Calculated properties

| Formula | System | Method | Remark | Interatomic distance between bonded Ge and H atoms [Å] | Bond distance R(Ge–Ge) [Å] | Bond length between surface Ge and adsorbate Al [Å] |
|---|---|---|---|---|---|---|
| Si0.5Ge0.5(100)-(2×1), with one H on each dimer atom | surface Ge atom (bonded to H and 2 Ge, and to Al of the adsorbate; 0.2 Å above the adsorbate-free surface's top heavy atom) beside reacted AlMe2(OiPr) (inserted into a surface Ge-Si bond), coverage 0.82 per nm² | r2SCAN+rVV10 | one random arrangement of the alloy; other products may be lower | 1.55 | 2.44 | 2.52 |